Q: What does r2SCAN+rVV10 give for SrGeTeO6 in P312?
A: The shear modulus μ is 58 GPa and the Young's modulus (Y) is 148 GPa.

Task: estimate the DFT (r2SCAN) result for Li9CaMg3 in C2/m.
Answer: shear modulus μ 8 GPa and Young's modulus (Y) 22 GPa

Task: estimate the DFT-PBEsol result for tetragonal Mg$_{2}$Ir$_{5}$SiB$_{2}$ in P4/mbm.
Answer: shear modulus μ 125 GPa and Young's modulus (Y) 322 GPa

Task: estimate the DFT (r2SCAN) result for tetragonal Al$_{2}$AsSe in P4/mmm.
Answer: shear modulus μ 53 GPa and Young's modulus (Y) 132 GPa

Q: What does DFT (r2SCAN) give for tetragonal hafnium titanium nitride (HfTiN$_{2}$) in P4/mmm?
A: The shear modulus μ is 182 GPa and the Young's modulus (Y) is 451 GPa.

Task: estimate the DFT (r2SCAN) result for cubic RuAuBe$_{2}$ intermetallic in Fm$\bar{3}$m.
Answer: shear modulus μ 113 GPa and Young's modulus (Y) 288 GPa

Q: What does DFT (r2SCAN) give for LiAu5Zn2 in Pbam?
A: The shear modulus μ is 25 GPa and the Young's modulus (Y) is 71 GPa.

Task: estimate the r2SCAN+rVV10 result for monoclinic Ca$_{2}$P$_{2}$Se$_{6}$ in P2$_{1}$/c.
Answer: shear modulus μ 20 GPa and Young's modulus (Y) 50 GPa

Q: What does DFT (r2SCAN) give for tetragonal Sc$_{5}$ZrCu$_{4}$ intermetallic in P4mm?
A: The shear modulus μ is 42 GPa and the Young's modulus (Y) is 108 GPa.

Q: What does DFT (r2SCAN) give for orthorhombic Ca$_{2}$Pd$_{4}$Ga$_{3}$ intermetallic in Cmce?
A: The shear modulus μ is 34 GPa and the Young's modulus (Y) is 91 GPa.

Q: What does DFT (r2SCAN) give for hexagonal V$_{5}$Si$_{3}$B in P6$_{3}$/mcm?
A: The shear modulus μ is 155 GPa and the Young's modulus (Y) is 376 GPa.

Q: What does r2SCAN+U give for trigonal chromium uranium oxide (Cr$_{2}$UO$_{6}$) in P$\bar{3}$1m?
A: The shear modulus μ is 89 GPa and the Young's modulus (Y) is 235 GPa.

Q: What does DFT (r2SCAN) give for B20 CoSi?
A: The shear modulus μ is 132 GPa and the Young's modulus (Y) is 337 GPa.

Q: What does DFT (r2SCAN) give for monoclinic calcium iridium oxide (CaIrO$_{4}$) in P2$_{1}$?
A: The shear modulus μ is 59 GPa and the Young's modulus (Y) is 152 GPa.

Q: What does DFT (r2SCAN) give for orthorhombic hafnium zirconium nitride (Hf$_{2}$ZrN) in Cmmm?
A: The shear modulus μ is 81 GPa and the Young's modulus (Y) is 205 GPa.

Q: What does DFT (r2SCAN) give for orthorhombic AcPt$_{2}$In intermetallic in Pnma?
A: The shear modulus μ is 25 GPa and the Young's modulus (Y) is 69 GPa.

Q: What does r2SCAN+rVV10 give for orthorhombic RhBi$_{3}$ intermetallic in Pnma?
A: The shear modulus μ is 18 GPa and the Young's modulus (Y) is 48 GPa.

Task: estimate the DFT (LDA) result for monoclinic tantalum vanadium carbide (Ta$_{2}$V$_{3}$C$_{4}$) in C2/m.
Answer: shear modulus μ 178 GPa and Young's modulus (Y) 443 GPa

Task: estimate the r2SCAN+rVV10 result for cubic Pr$_{3}$GeCl$_{3}$ in I4$_{1}$32.
Answer: shear modulus μ 21 GPa and Young's modulus (Y) 54 GPa

Task: estimate the r2SCAN+rVV10 result for Ra2WO5 in Pnma.
Answer: shear modulus μ 48 GPa and Young's modulus (Y) 123 GPa

Task: estimate the DFT (r2SCAN) result for tetragonal CaSc$_{2}$Au$_{3}$ intermetallic in P4/mmm.
Answer: shear modulus μ 33 GPa and Young's modulus (Y) 87 GPa

Task: estimate the r2SCAN+rVV10 result for orthorhombic LaCuZn$_{3}$ intermetallic in Cmcm.
Answer: shear modulus μ 18 GPa and Young's modulus (Y) 50 GPa

Q: What does DFT (r2SCAN) give for orthorhombic potassium palladium arsenide (KPd$_{5}$As$_{3}$) in Cmcm?
A: The shear modulus μ is 36 GPa and the Young's modulus (Y) is 95 GPa.

Task: estimate the DFT-PBEsol result for monoclinic zirconium gallium carbide (Zr$_{6}$Ga$_{2}$C) in P2$_{1}$/c.
Answer: shear modulus μ 48 GPa and Young's modulus (Y) 126 GPa